Compound, Space group, Case, Theory, Remark, Result
substrate-free 1L 2H-MoS2 with one Al adatom, -, -, HSE06, "such sites, shapes and spins missed their lab check", net spin magnetic moment (q = +1) 0.0 μB; nearest-neighbor Al–S distance in charge state +1 2.65 Å; Al height above the top atomic layer in charge state +1 1.90 Å; net Bader charge of Al in the +1 charge state 0.98 e; net spin magnetic moment (q = 0) 1 μB; nearest-neighbor Al–S distance in charge state 0 2.60 Å
gaseous AsCl2(NHtBu)⁻, -, "doublet, anion of: (tert-butylamino)dichloroarsine", ωB97X-D3(BJ), -, highest Cl Hirshfeld spin population 0.05; Hirshfeld spin population on the tert-butylamido ligand 0.17
single Sn atom on suspended monolayer h-BN with a six-atom nanopore (one ring missing), -, "adsorption configuration, supercell of 66 atoms excluding the adatom", HSE06+rVV10 on r2SCAN+rVV10 geometries, -, "absolute HOMO level on the vacuum scale, atom side -5.72 eV; lowest unoccupied molecular orbital (LUMO) energy with respect to the vacuum on the atom's side of the sheet -3.41 eV"
4H-SiC, P63mc, "Bi_Si, polytype 4H, site Si_h, q = +1, N_def = 1E20 cm^-3, carrier scattering excluded, direction-averaged", PBEsol (partly with r2SCAN force constants) + T-matrix and Boltzmann transport, "the same calculation in r2SCAN missed its lab check on dopants that give free carriers; the defect's scattering is probably a little low; from a small supercell, whose images affect the defect strongly", lattice thermal conductivity reduction at 300 K 70 %; defect-induced thermal resistivity at 300 K 5.5 m K/kW
Si4O5N2 on Si(001), -, "Si dangling bond (backed by three Si, a centre of the Pb family) near the interface, 0.9 Å into the Si from interface 1", HISS, one site in one model; one charge is only metastable; the same calculation in HSE06 failed its lab check, energy of the +1/0 charge transition level above the valence-band maximum of silicon -0.07 eV; energy of the 0/-1 charge transition level above the valence-band maximum of silicon 1.42 eV
α-Al2O3, R-3c, "C_O–H_i center, charge 0, spin 1/2, about C1 symmetry, nucleus: H with 1 C at 1.09 Å and 1 Al at 1.86 Å, part of the defect, 1.09 Å from the atom with the most spin", r2SCAN on HSE06 geometries, -, isotropic component of the ¹H hyperfine tensor -26.2 MHz; ¹H dipolar hyperfine coupling T (A∥ = a_iso + 2T) -18.1 MHz; net unpaired spin inside the atomic Voronoi polyhedron 0.061 electrons
clean (0001) facet of Ru, -, "reaction HfCp(NMe2)3 → C11H22HfN3* + H* (by C-H scission; HfCp(NMe2)3 = (cyclopentadienyl)tris(dimethylamido)hafnium) at a full inhibitor layer of butylphosphonic acid (bound by BuPO3H2 → PC4H10O3* + ½ H2; 5.7 per nm²), less one molecule per cell,, 1.57 nm² surface unit cell, gas-phase pressure of 10 Pa", transition-state theory on rev-vdW-DF2//r2SCAN+rVV10, "not checked against measurements; from a constrained structure, not a true saddle; the final products' energy is unknown; the reference layer relaxed to a lower form; with estimated vibrations", "lg(r_net / s⁻¹) per site, competing pathways excluded, T = 150 °C -62.9; lg(r_net / s⁻¹) per site, competing pathways excluded, T = 250 °C -52.2; lg(r_net / s⁻¹) per site, competing pathways excluded, T = 350 °C -44.9"
non-crystalline In–Ga–Zn oxide with [In]:[Ga]:[Zn] = 5:1:6, -, "O atom (neighbours Zn at 1.90 Å (which has 4 O), Zn at 1.96 Å (4 O), Zn at 1.98 Å (5 O), Zn at 2.03 Å (4 O)), quenched sample no. 2, free of defects, convolved with a 1 eV broadening function, energies calibrated on the observed peak of ZnO", r2SCAN with a full core hole, not checked against measurements; a learned potential made the glass, "σ_peak (O K-edge absorption, 1st of 2 peaks) 1.14 Mb; O K-edge XAS intensity at the top of peak 2 of 2 (as a cross section) 0.57 Mb"